* TiOSe (space group P2₁3): r2SCAN+rVV10 formation energy from the elements -2.2 eV per atom
* NiCoK₄P₄ (space group C2/m): r2SCAN+rVV10 formation energy from the elements -0.5 eV per atom